Calculated properties

According to r2SCAN, amorphous SnO2-SiO2-In2O3 (molar ratio 66.7:30.8:2.6) (remark: a learned potential made the glass) has a static dielectric constant ε_0 of 11.2.
According to r2SCAN, amorphous Ta31Te69 oxide (remark: a learned potential made the glass) has a static dielectric constant ε_0 of 23.1.
At the r2SCAN level, amorphous ZrO2-SiO2 (48 mol% SiO2, balance ZrO2) (remark: a learned potential made the glass) shows a static dielectric constant ε_0 of 11.5.
At the r2SCAN level, amorphous Hf78Si17Zr5 oxide (remark: a learned potential made the glass) shows a static dielectric constant ε_0 of 16.2.
At the r2SCAN level, amorphous In40Ga38Zn22 oxide (remark: a learned potential made the glass) shows a static dielectric constant ε_0 of 13.6.
At the r2SCAN level, amorphous SnO2-ZnO (46 mol% ZnO, balance SnO2) (remark: a learned potential made the glass) shows a static dielectric constant ε_0 of 14.9.
At the r2SCAN level, amorphous HfO2-TeO2 (38 mol% HfO2, balance TeO2) (remark: a learned potential made the glass) shows a static dielectric constant ε_0 of 17.2.
According to r2SCAN, amorphous Se43Ge24Sb19Te14 (remark: a learned potential made the glass) has a static dielectric constant ε_0 of 19.5.
According to r2SCAN, amorphous HfO2-Al2O3-Ta2O5 (molar ratio 62.1:20.7:17.2) (remark: a learned potential made the glass) has a static dielectric constant ε_0 of 15.5.
At the r2SCAN level, amorphous In2O3-GeO2-Ga2O3-SnO2 (molar ratio 29.3:35.7:13.6:21.4) (remark: a learned potential made the glass) shows a static dielectric constant ε_0 of 12.3.
At the r2SCAN level, amorphous HfO2-Al2O3-TiO2 (molar ratio 85.2:9.3:5.5) (remark: a learned potential made the glass) shows a static dielectric constant ε_0 of 17.8.
At the r2SCAN level, amorphous Si56Mg44 oxide (remark: a learned potential made the glass) shows a static dielectric constant ε_0 of 6.70.
At the r2SCAN level, amorphous Se48Ge38As14 (remark: a learned potential made the glass) shows a static dielectric constant ε_0 of 15.6.
According to r2SCAN, amorphous Al66La34 oxide (remark: a learned potential made the glass) has a static dielectric constant ε_0 of 15.1.
At the r2SCAN level, amorphous Hf50La39Si11 oxynitride with 26% N (remark: a learned potential made the glass) shows a static dielectric constant ε_0 of 22.1.
At the r2SCAN level, amorphous Ta2O5-Nb2O5-ZrO2-HfO2 (molar ratio 43.2:16.8:24:16) (remark: a learned potential made the glass) shows a static dielectric constant ε_0 of 21.4.